DFT results

According to RPBE, the fcc Cu(111) / C11b Re2Al(103) junction (listed from the bottom up, matched at 18:5 surface cells, strained by up to 1.5%, each crystal's close-packed rows turned from the last one's by 3°) (remark: the same calculation in r2SCAN missed its lab check; an idealized interface) has a work of adhesion (between the lower Cu and the upper Re2Al) of 2.76 J/m².
According to RPBE, the C11b MoSi2(110) / Si-terminated fluorite NiSi2(111) junction (listed from the bottom up, matched at 3:4 surface cells, strained by up to 1.5%, close-packed rows parallel) (remark: the same calculation in r2SCAN missed its lab check; an idealized interface; a lower structure may exist) has a work of adhesion (between the lower MoSi2 and the upper NiSi2) of 1.76 J/m².
According to DFT (PBEsol), the C54 TiSi2(001) / 3 atomic planes of Ta-terminated rock-salt TaN(111) / bcc Mo(110) junction (listed from the bottom up, matched at 6:14:16 surface cells, strained by up to 2.5%, each crystal's close-packed rows turned from the last one's by 18° then 0°, with a the shortest axis and c the longest) (remark: the same calculation in r2SCAN missed its lab check; an idealized interface) has a work of adhesion (between the lower TiSi2 and the TaN) of 4.57 J/m² and a work of adhesion (between the TaN and the upper Mo) of 6.00 J/m².
At the r²SCAN+rVV10 level, the coincidence interface of Si-terminated CoSi2(111) with Al-terminated α-Al2O3(0001) (matched at 7:4 surface cells, rotated by 19.1°, Al2O3 strained by 4.5% and 4.5%) (remark: the same calculation in r2SCAN missed its lab check; an idealized interface; the partner is strained, as a thick film wouldn't be) shows a work of adhesion of 1.05 J/m².
At the vdW-DF-cx level, the fcc Cu(111) / one sheet of 2H-MoS2 / fcc Cu(111) junction (listed from the bottom up, matched at 19:12:19 surface cells, strained by up to 0.1%, each crystal's close-packed rows turned from the last one's by 7° then 7°, the two leads twinned, taking the sheet's zigzag rows) (remark: the same calculation in r2SCAN missed its lab check; an idealized interface) shows a work of adhesion (between the 2H-MoS2 and the upper Cu) of 1.01 J/m².
According to r2SCAN meta-GGA, 7 atomic layers of N-terminated rocksalt TiN(111) between CsCl-type RuSi(110) leads (listed from the bottom up, matched at 7:11:7 surface cells, strained by up to 2.6%, each crystal's close-packed rows turned from the last one's by 17° then 17°) (remark: this method missed its lab check; an idealized interface) has a work of adhesion (between the lower RuSi and the TiN) of 1.54 J/m² and a work of adhesion (between the TiN and the upper RuSi) of 1.56 J/m².
At the RPBE level, the rock-salt TiN(001) / hcp Ru(0001) junction (listed from the bottom up, matched at 11:16 surface cells, strained by up to 1.5%, each crystal's close-packed rows turned from the last one's by 4°) (remark: the same calculation in r2SCAN missed its lab check; an idealized interface; a lower structure may exist) shows a work of adhesion (between the lower TiN and the upper Ru) of 1.36 J/m².
According to DFT (PBEsol), the CsCl-type NiAl(110) / 4 atomic planes of Mo2N (fcc metal with ordered N in half of its octahedral holes)(001) / CsCl-type NiAl(110) junction (listed from the bottom up, matched at 3:2:3 surface cells, strained by up to 3.2%, each crystal's close-packed rows turned from the last one's by 11° then 11°) (remark: the same calculation in r2SCAN missed its lab check; an idealized interface) has a work of adhesion (between the Mo2N and the upper NiAl) of 2.58 J/m².
At the RPBE level, the hcp Ti(0001) / L12 Al3Sc(111) junction (listed from the bottom up, matched at 4:1 surface cells, strained by up to 0.8%, close-packed rows parallel) (remark: the same calculation in r2SCAN missed its lab check; an idealized interface) shows a work of adhesion (between the lower Ti and the upper Al3Sc) of 2.94 J/m².
At the DFT (PBEsol) level, the CsCl-type RuAl(110) / C11b WSi2(110) junction (listed from the bottom up, matched at 11:8 surface cells, strained by up to 2.1%, each crystal's close-packed rows turned from the last one's by 13°) (remark: the same calculation in r2SCAN missed its lab check; an idealized interface) shows a work of adhesion (between the lower RuAl and the upper WSi2) of 4.07 J/m².
According to RPBE, the fcc Rh(111) / B20 CoSi(001) junction (listed from the bottom up, matched at 15:5 surface cells, strained by up to 1.6%, each crystal's close-packed rows turned from the last one's by 3°) (remark: the same calculation in r2SCAN missed its lab check; an idealized interface) has a work of adhesion (between the lower Rh and the upper CoSi) of 2.99 J/m².
At the DFT (PBEsol) level, the fcc Cu(111) / C40 VSi2(0001) junction (listed from the bottom up, matched at 3:1 surface cells, strained by up to 1.7%, close-packed rows parallel) (remark: the same calculation in r2SCAN missed its lab check; an idealized interface) shows a work of adhesion (between the lower Cu and the upper VSi2) of 3.13 J/m².
At the RPBE level, the hcp Ru(0001) / 7 atomic planes of Ta-terminated rock-salt TaN(111) / fcc Cu(111) junction (listed from the bottom up, matched at 12:9:13 surface cells, strained by up to 1.4%, each crystal's close-packed rows turned from the last one's by 30° then 14°) (remark: the same calculation in r2SCAN missed its lab check; an idealized interface; a lower structure may exist) shows a work of adhesion (between the lower Ru and the TaN) of 5.03 J/m² and a work of adhesion (between the TaN and the upper Cu) of 3.27 J/m².
At the DFT (PBEsol) level, the contact between the (111) face of face-centered cubic iridium and the (0001) face of NbSi$_{2}$ in the C40 structure (listed from the bottom up, matched at 3:1 surface cells, strained by up to 0.9%, close-packed rows parallel) (remark: the same calculation in r2SCAN missed its lab check; an idealized interface) shows a work of adhesion (between the lower Ir and the upper NbSi2) of 5.40 J/m².
At the RPBE level, the fcc Cu(111) / Rh2Si-terminated MnP-type RhSi(101) junction (listed from the bottom up, matched at 20:4 surface cells, strained by up to 1.8%, each crystal's close-packed rows turned from the last one's by 10°) (remark: the same calculation in r2SCAN missed its lab check; an idealized interface) shows a work of adhesion (between the lower Cu and the upper RhSi) of 1.96 J/m².
At the DFT (PBEsol) level, the W/Mo(7 ML)/W heterostructure with all layers bcc (110) (listed from the bottom up, strained by up to 0.4%, close-packed rows parallel) (remark: the same calculation in r2SCAN missed its lab check; an idealized interface) shows a work of adhesion (between the Mo and the upper W) of 6.74 J/m².
According to r2SCAN meta-GGA, the hcp Ru(0001) / CsCl-type OsSi(110) junction (listed from the bottom up, matched at 15:8 surface cells, strained by up to 1.2%, close-packed rows parallel) (remark: this method missed its lab check; an idealized interface) has a work of adhesion (between the lower Ru and the upper OsSi) of 4.26 J/m².
At the DFT (PBEsol) level, the hcp Ru(0001) / 7 atomic planes of N-terminated rock-salt TiN(111) / fcc Rh(111) junction (listed from the bottom up, matched at 9:7:9 surface cells, strained by up to 1.4%, each crystal's close-packed rows turned from the last one's by 19° then 19°) (remark: the same calculation in r2SCAN missed its lab check; an idealized interface) shows a work of adhesion (between the lower Ru and the TiN) of 3.23 J/m² and a work of adhesion (between the TiN and the upper Rh) of 2.55 J/m².
According to r2SCAN meta-GGA, the Ir/TaN/Ir trilayer of fcc Ir(111) and N-terminated rock-salt TaN(111), 7 atomic planes thick (listed from the bottom up, matched at 4:3:4 surface cells, strained by up to 0.7%, each crystal's close-packed rows turned from the last one's by 30° then 30°, the two leads twinned) (remark: this method missed its lab check; an idealized interface; a lower structure may exist) has a work of adhesion (between the TaN and the upper Ir) of 1.22 J/m².
At the RPBE level, the Rh/Ti/Rh via interface, fcc Rh(111) on both sides, with 4 atomic planes of hcp Ti(0001) (listed from the bottom up, matched at 16:13:16 surface cells, strained by up to 1%, each crystal's close-packed rows turned from the last one's by 14° then 14°, the two leads aligned) (remark: the same calculation in r2SCAN missed its lab check; an idealized interface) shows a work of adhesion (between the Ti and the upper Rh) of 4.68 J/m².
According to r2SCAN meta-GGA, the fcc Ir(111)/NaCl-type HfN(001) (4 atomic layers)/fcc Ir(111) stack (listed from the bottom up, matched at 5:3:5 surface cells, strained by up to 2.7%, each crystal's close-packed rows turned from the last one's by 14° then 14°, the two leads aligned) (remark: this method missed its lab check; an idealized interface) has a work of adhesion (between the HfN and the upper Ir) of 3.58 J/m².
According to DFT (PBEsol), the fcc Rh(111) / 2 atomic planes of hcp Ru(0001) / fcc Rh(111) junction (listed from the bottom up, strained by up to 0.4%, close-packed rows parallel, the two leads aligned) (remark: the same calculation in r2SCAN missed its lab check; an idealized interface) has a work of adhesion (between the Ru and the upper Rh) of 5.54 J/m².
At the r2SCAN meta-GGA level, the Ru(0001)/ScAl(110) junction between hcp Ru and CsCl-type ScAl (listed from the bottom up, matched at 10:4 surface cells, strained by up to 0.9%, each crystal's close-packed rows turned from the last one's by 6°) (remark: this method missed its lab check; an idealized interface) shows a work of adhesion (between the lower Ru and the upper ScAl) of 4.12 J/m².
According to r2SCAN meta-GGA, the interface of hexagonal close-packed osmium (0001) with face-centered cubic copper (111) (listed from the bottom up, matched at 13:16 surface cells, strained by up to 1.2%, each crystal's close-packed rows turned from the last one's by 14°) (remark: this method missed its lab check; an idealized interface) has a work of adhesion (between the lower Os and the upper Cu) of 3.60 J/m².
According to DFT (PBEsol), the bcc Mo/fcc Ir heterointerface with Mo(110) ∥ Ir(111) as the contact planes (the lowest in energy of 3 small samples, listed from the bottom up, matched at 14:15 surface cells, strained by up to 1.1%, each crystal's close-packed rows turned from the last one's by 11°, with about 25% of the atoms exchanged at random between the two interfacial planes) (remark: the same calculation in r2SCAN missed its lab check; the mixing is imposed, and needn't be stable) has a work of adhesion (between the lower Mo and the upper Ir, including the energy of unmixing) of 5.78 J/m².
According to r²SCAN+rVV10, Cu(111) under a methylated silica monolayer that faces it with 2 methyl groups and 2 hydroxyl groups per Si8O12 cell (a model of a low-k dielectric) (remark: not checked against measurements; an idealized interface) has a work of adhesion of 0.236 J/m².
According to DFT (PBEsol), the rock-salt TiC(001) / fcc Rh(111) junction (listed from the bottom up, matched at 10:15 surface cells, strained by up to 1%, each crystal's close-packed rows turned from the last one's by 4°) (remark: the same calculation in r2SCAN missed its lab check; an idealized interface) has a work of adhesion (between the lower TiC and the upper Rh) of 3.29 J/m².
At the RPBE level, the hcp Ru(0001) / 3 atomic planes of Ta-terminated WC-type TaN(0001) / hcp Ru(0001) junction (listed from the bottom up, matched at 16:13:16 surface cells, strained by up to 1.4%, each crystal's close-packed rows turned from the last one's by 14° then 14°) (remark: the same calculation in r2SCAN missed its lab check; an idealized interface; a layer is distorted or partly rebuilt; a lower structure may exist) shows a work of adhesion (between the TaN and the upper Ru) of 4.99 J/m².
At the r2SCAN meta-GGA level, the coincidence interface of tetragonal WSi2(110) with Ta-terminated WC-type TaN(0001) (matched at 4:9 surface cells, rotated by 0.2°, TaN strained by 3.1% and 2.3%) (remark: this method missed its lab check; an idealized interface) shows a work of adhesion of 4.76 J/m².
At the RPBE level, the fcc Cu(111) / 4 atomic planes of CsCl-type RuAl(110) / fcc Cu(111) junction (listed from the bottom up, matched at 18:8:18 surface cells, strained by up to 1.6%, close-packed rows parallel, the two leads aligned) (remark: the same calculation in r2SCAN missed its lab check; an idealized interface) shows a work of adhesion (between the RuAl and the upper Cu) of 2.44 J/m².
According to DFT (PBEsol), the B20 CoSi(001) / 4 atomic planes of rock-salt TiN(001) / B20 CoSi(001) junction (listed from the bottom up, matched at 1:2:1 surface cells, strained by up to 2.4%, each crystal's close-packed rows turned from the last one's by 23° then 23°) (remark: the same calculation in r2SCAN missed its lab check; an idealized interface) has a work of adhesion (between the TiN and the upper CoSi) of 2.44 J/m².
At the RPBE level, the MnP-type NiSi(010) / 4 atomic planes of hcp Ti(0001) / bcc W(110) junction (listed from the bottom up, matched at 3:12:13 surface cells, strained by up to 2.9%, each crystal's close-packed rows turned from the last one's by 13° then 0°) (remark: the same calculation in r2SCAN missed its lab check; an idealized interface) shows a work of adhesion (between the lower NiSi and the Ti) of 3.48 J/m² and a work of adhesion (between the Ti and the upper W) of 4.47 J/m².